Calculated properties

Q: What does WC give for HfScN2 in P4/mmm (remark: doubtful: it includes the strain energy of another functional's geometry)?
A: The mixing enthalpy with respect to Fm-3m HfN and Fm-3m ScN is -86.74 meV per atom.